{"compound": "Br-covered W(110) (3.5 Br atoms per nm² on the terrace)", "system": "etch step *WBr4 + *Br → WBr5(g) (the W is an adatom, and takes Br from the terrace), simulation cell with a 1.13 nm² cross-section parallel to the surface", "method": "RPBE//r2SCAN+rVV10", "remark": "not checked against measurements; a structure isn't fully relaxed; other bonds change too; the open-shell product is less sure", "desorption energy of the gas-phase product from its most stable adsorbed configuration found [eV]": 3.48}
{"compound": "adsorbed AlCl₃ on the Al/Ni-terminated (110) surface of NiAl at a cyclopentadienyl precoverage of 3.7 nm⁻²", "system": "1.64 nm² of surface per periodic cell", "method": "RPBE//rev-vdW-DF2", "remark": "the same calculation in rev-vdW-DF2 missed its lab check on clean surfaces; an adsorbed state may be short-lived; the clean surface's cell may differ in width; it binds differently on the clean surface", "change in adsorption energy relative to the clean surface (positive = weaker binding) [eV]": 0.35}
{"compound": "4H-silicon carbide", "system": "F_C–Fᵢ complex, quasi-cubic C site, spin moment 0 μB in charge state +2 and 1 μB in charge state +1", "method": "r2SCAN meta-GGA", "remark": "such values missed their lab check", "PL FWHM (0 K, electron capture, initial charge +2) [eV]": 0.28, "luminescence band width at 0 K for capture of a hole by the defect with charge +1 [eV]": 0.29}
{"compound": "silanol-terminated SiO₂(101) in the α-cristobalite structure, α_OH = 4.9 OH/nm² (single silanols only)", "system": "reaction O-GeMe3* + O3 → O-GeMe2(OOOMe)* (oxidant's insertion; following O-H* + GeMe4 → O-GeMe3* + CH4; the grafted Ge is bonded to one O of the surface), cell cross-section 1.63 nm² parallel to the surface", "method": "transition-state theory on rev-vdW-DF2//r2SCAN+rVV10", "remark": "not checked against measurements; one determinant describes ozone poorly", "log₁₀ of the first-order rate constant for reaction from the adsorbed state, in s⁻¹, at 300 °C": 2.9, "log₁₀ of the first-order rate constant for reaction from the adsorbed state, in s⁻¹, at 400 °C": 4.2}
{"compound": "diffusion of the interstitial B along the coincidence interface of NiAl(110) with O-terminated α-quartz SiO2(0001)", "system": "domain-matched at 15:8 surface unit cells, 30° twist, SiO₂ carrying strains of 2.9% and 0.8%", "method": "r2SCAN meta-GGA", "remark": "this method missed its lab check; an idealized interface; a path might leave an antisite behind; some host atoms leave their sites in the lowest form", "migration activation energy E_a,m parallel to [001] [eV]": 1.75, "migration activation energy E_a,m parallel to [1-10] [eV]": 1.79, "migration barrier along the easiest direction, referenced to bulk [eV]": 1.49, "migration barrier in the easiest direction minus the bulk's, plus the segregation energy [eV]": -1.96}
{"compound": "Hf₀.₅Zr₀.₅O₂ in the tetragonal P42/nmc structure with Ca replacing 6.25% of the cations, charge-balanced by vacancies on 3.12% of the O sites", "system": "in-plane cell vectors of the polar phase's (111) plane scaled by +2% biaxial strain, own orientation of lowest energy, one special quasi-random Hf₁₅Zr₁₅Ca₂O₆₂ cell", "method": "DFT (PBEsol)", "remark": "the same calculation in r2SCAN+rVV10 missed its lab check; the tetragonal cell is distorted, and is tetragonal only on average", "relative energy (polar Pca2_1 film = 0) [meV per formula unit]": -25.0}
{"compound": "monoclinic HfO2", "space_group": "P21/c", "system": "Pd on Hf's site, charge +1, spin 1/2, about C1 symmetry, nucleus: Hf with 7 O at 2.04 to 2.32 Å, 2.32 Å from the atom with the most spin", "method": "PBEsol on HSE06 geometries", "remark": "hardly checked against measurements for such a metal; the isotropic part lacks core polarization", "¹⁷⁷Hf Fermi contact hyperfine interaction [MHz]": -10.1, "¹⁷⁷Hf anisotropic hyperfine parameter b (A∥ = a + 2b) [MHz]": -0.33}
{"compound": "perovskite SrHfO3 with 1 Bi for Sr and 1 Na for Sr in 8 formula units", "system": "lowest arrangement found, stress-free, space group P1, pseudocubic axes a ≤ b ≤ c", "method": "DFT (PBEsol)", "remark": "not checked against measurements; functionals give different space groups; the cell is polar, so this may be a frozen ferroelectric's response; includes local shifts around the defects", "ionic polarization calculated from formal charges [μC/cm²]": 6.9}
{"compound": "gas-phase dissociation Si(NMe2)3(OEt)⁺ → Si(NMe2)2(OEt) + NMe2⁺ (rearranged)", "method": "ωB97M-V//ωB97X-D3(BJ)", "remark": "not checked against measurements", "dissociation energy (T = 0 K) [eV]": 2.88}
{"compound": "(Zn, Ti) co-doped layered hexagonal AlN with 16.7% Zn and 16.7% Ti on the cation sites, layers held flat", "system": "epitaxially strained to the (0001) plane of the wurtzite phase at -2% biaxial strain, single Al₃₂Zn₈Ti₈N₄₈ SQS", "method": "DFT (PBEsol)", "remark": "not checked against measurements", "a-axis lattice constant [Å]": 3.105, "c-axis lattice constant [Å]": 4.629}
{"compound": "β-Si3N4(0001) with 6.0 NH2 and 6.0 NH per nm²", "system": "reaction N-SiH2Cl* + H → N-SiH2* + HCl (ligand's removal by a hydrogen atom; following N-H* + SiH2Cl2 → N-SiH2Cl* + HCl; the grafted Si is bonded to one NH of the surface), 1.50 nm² cell", "method": "transition-state theory on RPBE//r2SCAN+rVV10", "remark": "not checked against measurements; a lower path may exist", "log10 r (r in s⁻¹ per free site), from the gas phase at 1 Torr and 100 °C": -1.9, "log10 r (r in s⁻¹ per free site), from the gas phase at 1 Torr and 200 °C": -0.4, "log10 r (r in s⁻¹ per free site), from the gas phase at 1 Torr and 300 °C": 0.7, "log10 r (r in s⁻¹ per free site), from the gas phase at 1 Torr and 400 °C": 1.4}
{"compound": "decomposition of surface-bound CH₃C(O)₂CHC(CH₃)O to surface-bound CH₃C(O)₂CHC(CH₂)O and hydrogen adatom on Rh(100)", "method": "rev-vdW-DF2", "TS C···H distance (bond cleavage) [Å]": 1.42, "ν_imag of the transition state (magnitude, slab frozen) [cm^-1]": 782, "transition-state net Bader charge of the adsorbate [e]": -1.24, "ΔE_ZPE‡ for the forward reaction [eV]": -0.12}
{"compound": "outward diffusion of B at the Si/Ti-terminated Ti5Si3(0001) surface", "system": "2.1 B atoms/nm², from its most stable site up to 2.15 Å deep to that on the surface", "method": "rev-vdW-DF2", "remark": "not checked against measurements", "effective barrier for the overall process, ZPE not included [eV]": 2.48, "ZPE-corrected barrier minus uncorrected barrier [eV]": -0.02, "attempt frequency ν_0 (T = 300 °C) [s⁻¹]": 7.9e+12}
{"compound": "SiH₃N(CH₃)₂(ads) on Si-terminated t-WSi₂(112) (Br precoverage = 6.4 nm⁻²)", "system": "1.24 nm² of surface per periodic cell", "method": "RPBE//rev-vdW-DF2", "remark": "the same calculation in rev-vdW-DF2 missed its lab check on clean surfaces; the surface itself rearranges; the layer has a lower arrangement that the search missed; it binds differently on the clean surface", "change in adsorption energy relative to the clean surface (positive = weaker binding) [eV]": 0.62}
{"compound": "bare tetragonal SrTiO3(001), TiO2-ended", "system": "ordered monolayer of the thiol C8H18S (R-SH → RS* + H*, R = octyl, H* on a surface anion), 4.95 molecules per nm², 3 per cell", "method": "rev-vdW-DF2", "remark": "protons moved, so the layer isn't quite the equation's product", "count of tail torsion angles in the gauche state [per cell]": 0, "number of adsorbate–surface bonds averaged over the molecules [per molecule]": 1, "average adsorbate–substrate bond length d(S–Ti) [Å]": 2.47}
{"compound": "bare rutile SnO2(110)", "system": "C atom (in CHO2; bonded to H and 2 O) of reacted HCOOH (split into CHO2 (on Sn) and H (on O)), coverage 0.78 per nm²", "method": "r2SCAN on r2SCAN+rVV10 geometries", "remark": "other products may be lower; less sure, as electrons probably drifted into a level that the hole pulls down", "Q_Bader of C (final state, incl. core-hole charge) [e]": 0.52, "screening electrons gained by the adsorbate with the core hole (Bader count, which overstates charge transfer)": 0.35}